With r2SCAN+rVV10, we obtain for Th2CS2 (P-3m1) a total magnetic moment per atom of 0.00 μB per atom.
Calculations on the ytterbium zirconium sulfide Yb2ZrS4 (I4/mmm) with r2SCAN yield a density of 5.97 g/cc, an energy relative to the most stable decomposition products of 79 meV per atom, an energy of cohesion of 5.22 eV atom⁻¹ and a DOS at EF of 0.23 per eV per atom.
Calculations on the lithium copper gallium phosphide Li2CuGaP2 (I-42d) with r2SCAN+rVV10 yield a total magnetic moment per atom of 0.00 μB per atom.
Calculations on the titanium vanadium oxide TiVO4 (Cm) with r2SCAN+rVV10 yield a total magnetic moment per atom of 0.17 μB per atom.
Calculations on the lanthanum germanide La4Ge3 (I-43d) with r2SCAN yield an atomic volume of 29.6 Å3/atom.
With r2SCAN, we obtain for Na2BaMnO4F (I4/mcm) a total magnetic moment per atom of 0.00 μB per atom.
With r2SCAN+U, we obtain for the magnesium nickel oxide Mg2Ni3O8 (P2/m) an atomic volume of 10.2 Å3/atom.
With r2SCAN, we obtain for the lutetium zirconium nitride LuZr2N2 (P-3m1) a total magnetic moment per atom of 0.12 μB per atom.
With r2SCAN, we obtain for intermetallic ThAl3 (I4/mmm) a density of 5.89 g/cc, an energy of cohesion of 4.33 eV atom⁻¹ and a DOS at EF of 0.539 per eV per atom. In the lab, ThAl3 (P63/mmc) shows a density of 6.141 g/cm³ (X-ray density).
With r2SCAN, we obtain for BN (F-43m) a density of 3.50 g/cc and an energy of cohesion of 6.77 eV atom⁻¹. In the lab, BN (F-43m) shows a density of 3.45 g/cm³ (cubic (borazon), single crystal) and a cohesive energy of 309 kcal/mol (cubic, four-coordinate structure).
With r2SCAN, we obtain for the cobalt hydride Co9H (P-3m1) a density of 8.82 g/cc, an energy of cohesion of 4.46 eV atom⁻¹ and a DOS at EF of 0.59 per eV per atom.
Calculations on the magnesium cobalt manganese oxide Mg2CoMnO4 (Cmmm) with r2SCAN+U yield an atomic volume of 9.8 Å3/atom.